First-principles data

Task: estimate the r²SCAN+rVV10 result for C4H10DyN3O12 (P-1).
Answer: N 2p electron count per atom (filled states) 2.3, occupied N 2p band centre relative to the VBM -7.54 eV, H 1s electron count per atom (filled states) 0.5 and occupied H 1s band centre relative to the VBM -6.04 eV

Task: estimate the r²SCAN result for La₂Pt₃CuAs₄ (P4̄m2).
Answer: Cu 3d electron count per atom (filled states) 9.7, occupied Cu 3d band center relative to the Fermi level -3.24 eV, As 4s electron count per atom (filled states) 1.6, occupied As 4s band center relative to the Fermi level -11.81 eV, As 4p electron count per atom (filled states) 3.6 and occupied As 4p band center relative to the Fermi level -4.40 eV

Task: estimate the r²SCAN+U result for Ba₂Mn(PO₄)₂ (P2₁/c).
Answer: O 2p electron count per atom (filled states) 5.2 and occupied O 2p band centre relative to the VBM -3.52 eV

Task: estimate the r²SCAN+U result for Cs₂AgPuI₆ (C2/m).
Answer: Cs 5p electron count per atom (filled states) 6.0, occupied Cs 5p band centre relative to the VBM -8.06 eV, Ag 4d electron count per atom (filled states) 9.9, occupied Ag 4d band centre relative to the VBM -2.77 eV, Pu 6d electron count per atom (filled states) 2.1 and Pu 5f electron count per atom (filled states) 5.3

Task: estimate the r²SCAN result for Y₂Pt₂In (P4/mbm).
Answer: In 5p electron count per atom (filled states) 2.3 and occupied In 5p band center relative to the Fermi level -2.48 eV

Q: What does r²SCAN give for BaGa₁₂O₁₉ (P6₃mc)?
A: The Ba 5p electron count per atom (filled states) is 5.9, the occupied Ba 5p band centre relative to the VBM is -9.68 eV, the Ga 4s electron count per atom (filled states) is 0.5, the occupied Ga 4s band centre relative to the VBM is -5.72 eV, the Ga 4p electron count per atom (filled states) is 0.7 and the occupied Ga 4p band centre relative to the VBM is -3.59 eV.

Task: estimate the r²SCAN+rVV10 result for Pb2TeSe (R-3m).
Answer: Pb 6s electron count per atom (filled states) 1.9, occupied Pb 6s band centre relative to the VBM -7.59 eV, Pb 6p electron count per atom (filled states) 1.7, Te 5s electron count per atom (filled states) 1.8, occupied Te 5s band centre relative to the VBM -10.76 eV and Te 5p electron count per atom (filled states) 4.4

Q: What does r²SCAN give for ScCuAs₂ (P4/nmm)?
A: The As 4p electron count per atom (filled states) is 3.8 and the occupied As 4p band center relative to the Fermi level is -3.60 eV.

Task: estimate the r²SCAN+rVV10 result for C₁₂H₁₁ClN₄O₂ (P1̄).
Answer: N 2p electron count per atom (filled states) 3.1, occupied N 2p band centre relative to the VBM -5.01 eV, Cl 3p electron count per atom (filled states) 5.1 and occupied Cl 3p band centre relative to the VBM -3.22 eV

Q: What does r²SCAN give for YPd₅Ga₂ (Immm)?
A: The Y 4d electron count per atom (filled states) is 1.7, the occupied Y 4d band center relative to the Fermi level is -2.58 eV, the Pd 4d electron count per atom (filled states) is 9.3, the occupied Pd 4d band center relative to the Fermi level is -3.14 eV, the Ga 4s electron count per atom (filled states) is 1.2 and the occupied Ga 4s band center relative to the Fermi level is -6.87 eV.

Q: What does r²SCAN give for LaAu₂Zn₄ (Cmmm)?
A: The La 5d electron count per atom (filled states) is 2.4, the occupied La 5d band center relative to the Fermi level is -2.42 eV, the La 4f electron count per atom (filled states) is 0.2, the occupied La 4f band center relative to the Fermi level is -1.86 eV, the Au 5d electron count per atom (filled states) is 9.7 and the occupied Au 5d band center relative to the Fermi level is -5.08 eV.

Task: estimate the r²SCAN result for SrCoGe₃ (I4mm).
Answer: Co 3d electron count per atom (filled states) 8.1, occupied Co 3d band center relative to the Fermi level -1.54 eV, Ge 4s electron count per atom (filled states) 1.6, occupied Ge 4s band center relative to the Fermi level -8.27 eV, Ge 4p electron count per atom (filled states) 2.9 and occupied Ge 4p band center relative to the Fermi level -3.02 eV

Q: What does r²SCAN give for PdPtAg₂ (P6₃/mmc)?
A: The Pd 4d electron count per atom (filled states) is 9.4, the occupied Pd 4d band center relative to the Fermi level is -2.19 eV, the Pt 5d electron count per atom (filled states) is 9.1, the occupied Pt 5d band center relative to the Fermi level is -2.78 eV, the Ag 4d electron count per atom (filled states) is 9.9 and the occupied Ag 4d band center relative to the Fermi level is -4.45 eV.

Task: estimate the r²SCAN+rVV10 result for KCeAuS₃ (Cmcm).
Answer: K 3p electron count per atom (filled states) 6.0, occupied K 3p band centre relative to the VBM -13.19 eV, Ce 5d electron count per atom (filled states) 2.2, Ce 4f electron count per atom (filled states) 1.1, occupied Ce 4f band centre relative to the VBM -0.77 eV and Au 5d electron count per atom (filled states) 9.5

Task: estimate the r²SCAN+U+rVV10 result for NiTeO₄ (Imma).
Answer: Ni 3d electron count per atom (filled states) 8.2, occupied Ni 3d band centre relative to the VBM -2.67 eV, Te 5s electron count per atom (filled states) 0.7, occupied Te 5s band centre relative to the VBM -10.55 eV, Te 5p electron count per atom (filled states) 1.3 and occupied Te 5p band centre relative to the VBM -6.30 eV

Q: What does r²SCAN give for Ca₂AuSi (P2₁/m)?
A: The Au 5d electron count per atom (filled states) is 9.7, the occupied Au 5d band center relative to the Fermi level is -5.03 eV, the Si 3p electron count per atom (filled states) is 4.0 and the occupied Si 3p band center relative to the Fermi level is -1.97 eV.